GFN1-xTB (tight binding) run on GeSi4C5 [I-4m2], -2.4% uniaxial strain along [110] finished: CBM effective mass = 0.43 m₀
PBE run on TiTaRu2 [P4/mmm] finished: θ_D from elastic constants = 349.5 K
r2SCAN+D3(BJ) run on SnSb2O4 [R-3m], at 0.5 GPa finished: DOS at E_F = 0.164 states/eV per atom
PET-OMat-S (machine-learned potential) run on NiCd3 [Pm-3m], on the lattice of PdCd3 finished: bulk modulus = 59 GPa
PBEsol run on AsSbS3, 2D sheet (remark: doubtful) finished: electron affinity χ = 5.1 eV
PBE run on Sn4SSeTe2 [P2/m] finished: D_calc = 5.937 g/cm3, average distance from each atom to its closest neighbor = 3.032 Å, lattice parameter along the a axis = 7.540 Å, b-axis length = 4.372 Å, c-axis length = 7.571 Å, β (conventional cell) = 109.5 degrees
optB88-vdW run on WMo3Se8 [Pmm2], +1.5% biaxial strain in the (010) plane finished: orientationally averaged effective hole mass (harmonic average) = 0.887 m₀, strain energy E_s = 6.013 meV per atom, half-trace of the in-plane stress tensor (compression negative) = 2.931 GPa
PET-MAD-S 1.6 (machine-learned potential) run on MgSn4SeTe4 [I4mm] finished: V/N = 31 Å³/atom